Computed values

| Crystal | Case | Method | Remark | BE(Cl 2p3/2) + Φ(adsorbate-free surface) − BE(Cl 2p3/2, Cl bonded to Si in SiCl₄ gas) [eV] |
|---|---|---|---|---|
| pristine Al(111) | Cl atom (bonded to Al of the surface) of the adsorbed product of the step SiCl4 → SiCl3* + Cl*, coverage 0.91 per nm² | PBEsol ΔSCF on r2SCAN+rVV10 geometries | not checked against measurements; the product may have lower forms | -4.49 |